1. gaseous Ni(PMe3), name: (trimethylphosphine)nickel: ωB97X-D3(BJ) (remark: a ground state's spin is unsure) net Hirshfeld charge on the Ni atom -0.17 e, Hirshfeld charge on the trimethylphosphine ligand 0.17 e
2. gaseous Ni(CO), name: carbonylnickel: ωB97X-D3(BJ) net Hirshfeld charge on the Ni atom 0.09 e, CO ligand charge (Hirshfeld) -0.09 e
3. gaseous Ni(CO)2(py)⁺, doublet, cation of: dicarbonyl(pyridine)nickel: ωB97X-D3(BJ) net Hirshfeld charge on the Ni atom 0.21 e, least positive Hirshfeld partial charge among the CO ligands 0.19 e, highest q_Hirshfeld among the carbonyl ligands 0.20 e, Hirshfeld charge on the pyridine ligand 0.40 e, Hirshfeld spin population on the Ni atom 0.91, lowest spin population on any one carbonyl ligand from Hirshfeld analysis 0.02
4. gaseous Ni(OH)(acac)⁻, doublet, anion of: (acetylacetonato)(hydroxo)nickel: ωB97X-D3(BJ) net Hirshfeld charge on the Ni atom -0.02 e, Hirshfeld charge on the hydroxyl group -0.45 e, Hirshfeld partial charge on the acetylacetonate (acac) group -0.53 e, Hirshfeld spin population on the Ni atom 0.93, OH ligand Hirshfeld spin population 0.04, Hirshfeld spin population on the acetylacetonato ligand 0.02